Relaxed structures from a DFT study of the reaction (CH3)2NNH2* → CH3N(CH2)NH2* + H* on Ir(111) precovered with 7.8 CO per nm²

They can include metastable forms and reference structures, such as a clean host or a free molecule. Learned potentials proposed many of the starting structures, and made any amorphous part.

A slab (C8Ir96O8), relaxed in rev-vdW-DF2 with the first 64 atoms held:
112
Lattice="10.9144 0 0 -5.4572 9.4522 0 0 0 30" pbc="T T F"
Ir 1.364 0.788 6
Ir 4.093 0.788 6
Ir 6.822 0.788 6
Ir 9.55 0.788 6
Ir 0 3.151 6
Ir 2.729 3.151 6
Ir 5.457 3.151 6
Ir 8.186 3.151 6
Ir -1.364 5.514 6
Ir 1.364 5.514 6
Ir 4.093 5.514 6
Ir 6.822 5.514 6
Ir -2.729 7.877 6
Ir 0 7.877 6
Ir 2.729 7.877 6
Ir 5.457 7.877 6
Ir 0 0 8.228
Ir 2.729 0 8.228
Ir 5.457 0 8.228
Ir 8.186 0 8.228
Ir -1.364 2.363 8.228
Ir 1.364 2.363 8.228
Ir 4.093 2.363 8.228
Ir 6.822 2.363 8.228
Ir -2.729 4.726 8.228
Ir 0 4.726 8.228
Ir 2.729 4.726 8.228
Ir 5.457 4.726 8.228
Ir -4.093 7.089 8.228
Ir -1.364 7.089 8.228
Ir 1.364 7.089 8.228
Ir 4.093 7.089 8.228
Ir 0 1.575 10.456
Ir 2.729 1.575 10.456
Ir 5.457 1.575 10.456
Ir 8.186 1.575 10.456
Ir -1.364 3.938 10.456
Ir 1.364 3.938 10.456
Ir 4.093 3.938 10.456
Ir 6.822 3.938 10.456
Ir -2.729 6.301 10.456
Ir 0 6.301 10.456
Ir 2.729 6.301 10.456
Ir 5.457 6.301 10.456
Ir -4.093 8.665 10.456
Ir -1.364 8.665 10.456
Ir 1.364 8.665 10.456
Ir 4.093 8.665 10.456
Ir 1.364 0.788 12.684
Ir 4.093 0.788 12.684
Ir 6.822 0.788 12.684
Ir 9.55 0.788 12.684
Ir 0 3.151 12.684
Ir 2.729 3.151 12.684
Ir 5.457 3.151 12.684
Ir 8.186 3.151 12.684
Ir -1.364 5.514 12.684
Ir 1.364 5.514 12.684
Ir 4.093 5.514 12.684
Ir 6.822 5.514 12.684
Ir -2.729 7.877 12.684
Ir 0 7.877 12.684
Ir 2.729 7.877 12.684
Ir 5.457 7.877 12.684
Ir 0.008 0.026 14.889
Ir 2.744 0.017 14.914
Ir 5.442 0.016 14.94
Ir 8.187 0.006 14.888
Ir 4.081 2.349 14.91
Ir 6.836 2.347 14.905
Ir 1.358 2.364 14.942
Ir -2.709 4.708 14.885
Ir 0.008 4.708 14.919
Ir 2.71 4.71 14.888
Ir 5.457 4.704 14.879
Ir -4.079 7.101 14.878
Ir -1.348 7.097 14.889
Ir 1.358 7.095 14.884
Ir 4.083 7.099 14.873
Ir -1.356 2.368 14.956
Ir 4.121 3.985 17.05
Ir 6.806 3.981 17.045
Ir -2.758 6.294 17.038
Ir -4.1 8.608 17.05
Ir 4.149 8.619 17.035
Ir 0.004 6.291 17.09
Ir 2.798 6.287 17.12
Ir 5.465 6.295 17.052
Ir 1.39 8.648 17.104
Ir 8.189 1.524 17.243
Ir 0.004 1.522 17.272
Ir 2.738 1.556 17.252
Ir 5.47 1.603 17.253
Ir -1.406 3.978 17.28
Ir 1.393 3.951 17.263
Ir -1.374 8.614 17.279
C 1.497 7.143 18.51
C 5.504 2.076 19.049
C 8.098 1.144 19.062
C -0.018 1.356 19.114
C 2.779 1.469 19.1
C 1.494 4.106 19.107
C -1.6 4.165 19.114
C -1.407 8.293 19.105
O 1.445 7.122 19.703
O 8.04 0.874 20.182
O 5.533 2.397 20.159
O -1.427 8.069 20.236
O -0.041 1.263 20.265
O 2.811 1.399 20.252
O 1.55 4.194 20.256
O -1.736 4.27 20.256
